1. Sc₆Bi₂Se₁₁S [Pm, no. 6]: DFT-r2SCAN volume 24.1 Å³ per atom
2. Zr₂Nb [P4/nmm, no. 129]: PET-OMat-S (machine-learned potential) volume 21.7 Å³ per atom